Computed values

| Compound | Symmetry | Functional | Remark | Result |
|---|---|---|---|---|
| monoclinic C13H13BrO3 | Cc | r²SCAN+rVV10 | - | calculated minimum direct band gap 4.06 eV |
| triclinic CaLa4Y4 | P-1 | r2SCAN | - | average partial charge on calcium by Bader partitioning 1.00 e; average partial charge on lanthanum by Bader partitioning -0.10 e; average partial charge on yttrium by Bader partitioning -0.15 e |
| triclinic C3H10ClN3S | P-1 | HSE06 | - | calculated Eg 5.9 eV |
| orthorhombic Ti2VIr3 | Pmmm | r2SCAN | - | average partial charge on titanium by Bader partitioning 1.52 e; average partial charge on vanadium by Bader partitioning 1.26 e; average partial charge on iridium by Bader partitioning -1.43 e |
| CaInMo2O8 | I-4 | r²SCAN+U | - | O 2p PDOS per atom integrated over occupied states 4.9; VBM-referenced center of mass of the occupied O 2p partial DOS -4.26 eV |
| Zr2Rh2In | P4/mbm | r2SCAN | - | atomic volume 19 Å^3/atom |
| Cu5Au2Al2 | C2/m | r2SCAN | - | Im ε_inter at ħω = 0.5 eV 103; Im ε_inter at ħω = 0.75 eV 67; Im ε_inter at ħω = 1 eV 33; Im ε_inter at ħω = 1.25 eV 20; Im ε_inter at ħω = 1.5 eV 15; Im ε_inter at ħω = 2 eV 13 |
| tetragonal Hf2V2GeSi | P4mm | r2SCAN | - | Hf 5d PDOS per atom integrated over occupied states 3.2; hafnium 5d band centre (filled states only, Fermi level at zero) -2.17 eV; V 3d PDOS per atom integrated over occupied states 4.0; vanadium 3d band centre (filled states only, Fermi level at zero) -1.62 eV; Ge 4s PDOS per atom integrated over occupied states 1.3; germanium 4s band centre (filled states only, Fermi level at zero) -9.44 eV |
| monoclinic La8CoPd2 | C2/m | r2SCAN | - | d ln M/d ln V 1.62; B 29.4 GPa |
| Co3Si4 | Pnma | r2SCAN | - | Co 3d PDOS per atom integrated over occupied states 8.1; cobalt 3d band centre (filled states only, Fermi level at zero) -2.30 eV; Si 3p PDOS per atom integrated over occupied states 2.8; silicon 3p band centre (filled states only, Fermi level at zero) -4.84 eV |
| YMgSi3 | Cmcm | r2SCAN | metallic, and in good metals electrons carry most of the heat | Pugh's ductility index (B/G) 2.84; longitudinal wave speed cL 5.82 km/s; shear wave velocity 2.85 km/s; vm 3.20 km/s; characteristic Debye temperature Θ 357 K; lower limit of lattice thermal conductivity 0.90 W/mK |
| Sr3PN | Pm-3m | r²SCAN+rVV10 | - | heat of formation -1.0 eV per atom |
| cubic Ti4Fe7Ge6 | Im-3m | r2SCAN | - | total magnetic moment per atom 0.4 μB per atom |
| SrBi2Cu2O4Se2 | I4/mmm | r²SCAN+rVV10 | - | atomic volume 18 Å^3/atom |
| MoIr2Si3 | Pmc21 | r2SCAN | - | optical reflectivity R at 450 nm 39 %; optical reflectivity R at 550 nm 40 %; optical reflectivity R at 633 nm 43 %; optical reflectivity R at 650 nm 44 % |
| monoclinic HfTi3Si4 | Pm | r2SCAN | - | unscreened Drude plasma energy 2.53 eV; lowest plasmon energy 18.78 eV; total solar absorptance of an opaque surface 46 %; visible transmittance T_vis at a film thickness of 10 nm 27 %; hyperbolic bandwidth 0.00 eV; average interband ε₂ between 800 and 2500 nm 40 |
| RbNiCoCl6 | P312 | HSE06 | - | calculated minimum direct band gap 3.31 eV |
| tetragonal YAu2Al2 | P4/nmm | r2SCAN | - | unscreened Drude plasma energy 5.56 eV; smallest principal value of unscreened ħω_p 4.71 eV; lowest plasmon energy 12.07 eV; plasmonic quality factor −ε1/ε2 at 633 nm 0.49; total solar absorptance of an opaque surface 37 %; visible transmittance T_vis at a film thickness of 10 nm 38 % |
| tetragonal CrZn2Ga | P4/mmm | r2SCAN | - | mean Bader atomic volume of chromium 12.4 Å3; mean Bader atomic volume of zinc 14.3 Å3; mean Bader atomic volume of gallium 16.3 Å3 |
| cubic Fr2RbEuF6 | Fm-3m | r2SCAN | - | shortest Eu–F bond length 2.22 Å; shortest Rb–F bond length 2.68 Å; shortest Fr–F bond length 3.47 Å |
| Mn(SCN)2 | C2/m | r²SCAN+rVV10 | - | S 3p PDOS per atom integrated over occupied states 4.3; VBM-referenced center of mass of the occupied S 3p partial DOS -3.40 eV |
| rhombohedral Zr2RuZn3 | R-3m | r2SCAN | - | total magnetic moment per atom 0.2 μB per atom |
| monoclinic PaICl | C2/m | r²SCAN+rVV10 | - | Cl 3p PDOS per atom integrated over occupied states 5.2; VBM-referenced center of mass of the occupied Cl 3p partial DOS -5.44 eV |
| rhombohedral Au4Al2Sn | R-3m | r2SCAN | - | atomic volume 19 Å^3/atom |
| tetragonal Ca2Pt4CuP3 | P-4m2 | r2SCAN | - | density of states at the Fermi energy including spin-orbit interaction 0.41 per eV per atom; E_coh with spin-orbit coupling 4.72 eV per atom |
| trigonal LiCaPt2Si2 | P-3m1 | r2SCAN | - | Drude plasma frequency 6.22 eV; Fermi-surface rms average of vF 8.53 ×10⁵ m/s; figure of merit ρ0λ 11.5 ×10⁻¹⁶ Ω m²; plasma frequency along the direction where it is lowest 3.19 eV; maximum plasma frequency 7.28 eV; ρ0λ along the best axis 8.85 ×10⁻¹⁶ Ω m² |
| hexagonal Nb4AuC2As | P-6m2 | r2SCAN | - | heat of formation -0.6 eV per atom |
| triclinic C15H14Cl2FNO3 | P-1 | r²SCAN+rVV10 | - | VB1–VB2 splitting 0.00 eV |
| Y8Ag2In | C2/m | r2SCAN | - | shear modulus 24.6 GPa; Young's modulus 63.7 GPa; Poisson ratio 0.30; density 5.44 g cm⁻³; B 52.2 GPa; universal anisotropy index A^U 0.81 |
| orthorhombic Mg2In5Bi | Pbam | r2SCAN | - | hyperbolic bandwidth 0.00 eV; average interband ε₂ between 800 and 2500 nm 86 |
| tetragonal CdTh2N2Se2 | P42/nmc | r2SCAN | - | average electron effective mass 0.29 mₑ |
| filled skutterudite NdRu4P12 | - | r2SCAN | - | elastic constant C11 318 GPa; elastic constant C12 103 GPa; elastic constant C44 112 GPa |